First-principles data

compound  space group  system  theory  remark  substitution energy E_sub [eV]
AgSc3Mg4  P4/mmm  point defect Hf_Sc (14-fold site), substitution level 1/12  r²SCAN  -  0.61
Cd2GeAs4  Pnma  point defect Mn_Cd, substitution level 1/8  r²SCAN  -  -0.13
Cu3Pd4As  I4/mmm  point defect P_As, substitution level 1/4  GGA-PBEsol  -  -0.23
Zn2Pd9Hf  P4/mmm  point defect In_Pd (site 2 of 4), substitution level 1/36  r²SCAN  -  -1.46
Ga2Ta5C3  R-3m  point defect Li_Ga, substitution level 1/8  r²SCAN  doubtful  1.27
Al2Ga3N4P  Cm  point defect Sn_Ga (next to 4 N), substitution level 1/9  PET-OMat-S (machine-learned potential)  -  2.53
NbPtSi  Pnma  Ta substituting for Nb, 1 in 8  WC  doubtful: it includes the strain energy of another functional's geometry  0.26
Pd2Si  P31m  point defect Ga_Si (site 2 of 2), substitution level 1/9  vdW-DF-C09  doubtful: it includes the strain energy of another functional's geometry  0.17
Cu2ZnSiSSe3  Cm  Ga substituting for Zn, 1 in 4  BLYP  doubtful: it includes the strain energy of another functional's geometry  0.88
La2GeMoO8  I-4  point defect In_Ge, substitution level 1/5  GGA-PBEsol  -  2.88
InGa2P2Sb  Imm2  Se substituting for P (next to 4 Ga), 1 in 10  optPBE-vdW  doubtful: it includes the strain energy of another functional's geometry  0.12
CdHgTe2  P3m1  S substituting for Te (site 4 of 6), 1 in 24  HSE  doubtful: it includes the strain energy of another functional's geometry  0.37
Bi2BaF12  P-1  point defect Cl_F (site 4 of 6), substitution level 1/24  HSE06+D3(BJ)  doubtful: it includes the strain energy of another functional's geometry  1.57
Fe3Sn2Ge  P6/mmm  As substituting for Ge, 1 in 6  SCAN+rVV10  not the ground state; doubtful: it includes the strain energy of another functional's geometry  0.00
Ir3Y5  P63/mcm  point defect Au_Ir, substitution level 1/12  r²SCAN  -  0.17
AgLuTe2  P-3m1  point defect Se_Te, substitution level 1/18  PET-OMAD-S+D3(BJ) (machine-learned potential)  -  -0.64
NaCl-type InAs  -  point defect Hf_In, substitution level 1/16  GGA-PBEsol  doubtful  -1.36
V2MgO4  I41/amd  point defect Pt_V, substitution level 1/8  HSE  -  7.29
SiO2  Ibam  vanadium at the Si position (site 2 of 2), substitution level 1/12  BLYP  doubtful: it includes the strain energy of another functional's geometry  1.12
RhBO3  R-3c  point defect Pt_Rh, substitution level 1/8  r²SCAN  doubtful  2.32
Ca4MgIn3  R-3m  Ga substituting for In (14-fold site), 1 in 12  rMS-RPBEl  doubtful: it includes the strain energy of another functional's geometry  0.35
Ni2ZrGe3  I4/mmm  point defect Sn_Ge (7-fold site), substitution level 1/12  BEEF-vdW  doubtful: it includes the strain energy of another functional's geometry  0.52
Hf5S3Se5Te2  P3m1  point defect I_Se (site 2 of 5), substitution level 1/15  r2SCAN+SOC  doubtful: it includes the strain energy of another functional's geometry  0.85
Al5NAs3Sb  P1  point defect Bi_Sb, substitution level 1/4  MACE-MPA-0 (machine-learned potential)  -  0.64
Al5Ni2Nb  C2/m  point defect Fe_Ni, substitution level 1/8  BEEF-vdW  doubtful  0.47
Ga12Mn  Im-3  point defect Cu_Mn, substitution level 1/4  r²SCAN  doubtful  0.61
Pd2PtBa4  I-42d  point defect Au_Pt, substitution level 1/4  r2SCAN+SOC  doubtful: it includes the strain energy of another functional's geometry  0.07
RuPdCaGe2  I-4m2  point defect In_Pd, substitution level 1/5  PET-OMAD-S (machine-learned potential)  -  2.01
Ba2SiS4  Ama2  point defect Al_Si, substitution level 1/4  HSE  doubtful: it includes the strain energy of another functional's geometry  1.31
SnPb3SSe3  Pmm2  point defect As_Se (site 2 of 3), substitution level 1/12  r2SCAN+rVV10  doubtful: the cells may differ in a second way, such as a distortion that only some of them made, so their differences needn't come from the stated change  1.16
Mo4S2Se3Te3  P1  point defect I_Te (site 2 of 3), substitution level 1/6  HSE06+D3(BJ)  doubtful: it includes the strain energy of another functional's geometry  0.78
skutterudite Pt4ThGe12  -  point defect Au_Pt, substitution level 1/8  r2SCAN+SOC  doubtful: it includes the strain energy of another functional's geometry  0.99